First-principles data

PET-OMat-S (machine-learned potential) run on V2GeO4F2 (space group Pnma), +1% biaxial strain in the (100) plane finished: energy relative to the unstrained cell = 1.117 meV/atom, mean in-plane stress, positive in tension = 1.463 GPa
SevenNet-l3i5 (machine-learned potential) run on Li2BC2 (space group I4/mmm) finished: shear modulus (Hill average) = 34.42 GPa, Young's modulus (Hill average) = 91.39 GPa, elastic constant C11 = 121.3 GPa, elastic constant C12 = 112.2 GPa, elastic constant C13 = -7.11 GPa, elastic constant C33 = 373.2 GPa
HSEsol run on monoclinic ordered Si0.5Ge0.5 (space group Cm) finished: theoretical band gap = 0.96 eV; vs experiment: Si0.5Ge0.5 (alloy, amorphous): optical gap = 1.43 eV (film, hydrogenated a-Si,Ge:H, about 50 at.% Ge, magnetron sputtered, Tauc plot)
PET-MAD-S 1.6 (machine-learned potential) run on trigonal Cd3SeTe2 (space group P3m1) finished: volume = 33.1 Å³ per atom
WC run on rutile VO2 (space group P42/mnm) finished: density of states within about 0.2 eV of the Fermi level = 0.504 states/eV per atom, spin polarisation near the Fermi level = 83.69 %, largest spin moment on one atom = 0.894 μB
DFT-PBEsol run on lead(II) oxide, two-dimensional crystal, uniaxial strain of +2% parallel to the shortest primitive vector (remark: doubtful) finished: lowest optical phonon at the zone centre (negative if imaginary) = 28.49 cm⁻¹
GFN1-xTB (tight binding) run on tetragonal ordered AgCl0.5Br0.5 (space group P4/mmm) finished: energy relative to the R-3m order = 9.810 meV/atom
PET-OMAD-S (machine-learned potential) run on PbZnSnSe4 (space group I-4) finished: volume = 30.1 Å³ per atom